DFT results

SrFeGa3 in #221
functional: r²SCAN
heat of formation: -0.28 eV per atom

BaGeS3 in #14
functional: r2SCAN+rVV10
b-axis electron effective mass: 0.53 m0
me* (10° from [101]): 0.58 m0
me* (3° from [10−1]): 0.71 m0

Ni9O10 in #2
functional: r2SCAN+U
elastic tensor component C24: 11.8 GPa
elastic tensor component C25: 11.9 GPa
elastic tensor component C26: 6.0 GPa
elastic tensor component C34: -3.7 GPa
elastic tensor component C35: -13.9 GPa
elastic tensor component C36: 3.3 GPa

CaInAs in #129
functional: r2SCAN+rVV10
heat of formation: -0.88 eV per atom

Sc4Bi2AsSe in #10
functional: r²SCAN
mean Bader charge on scandium atoms: 1.59 e
mean Bader charge on bismuth atoms: -1.50 e
mean Bader charge on arsenic atoms: -1.85 e
mean Bader charge on selenium atoms: -1.51 e

Ba3V2O7 in #139
functional: r2SCAN+U
∂Eg/∂p: -26.0 meV/GPa
computed V(dE_g/dV): 3.01 eV
computed hydrostatic deformation potential of the lowest direct gap (dE/d ln V): 2.50 eV
logarithmic derivative of the magnetic moment with respect to volume: 0.52
hydrostatic bulk modulus: 116 GPa

BaSrCaZn in #99
functional: r²SCAN
mean Bader charge on barium atoms: 0.19 e
mean Bader charge on strontium atoms: 0.91 e
mean Bader charge on calcium atoms: 0.73 e
mean Bader charge on zinc atoms: -1.82 e

Ti2Pt2GaBi in #122
functional: r2SCAN shifted to the HSE06 gap
index of refraction at 589 nm for light polarized perpendicular to the c-axis: 6.55
index of refraction along c at a wavelength of 589 nm: 6.95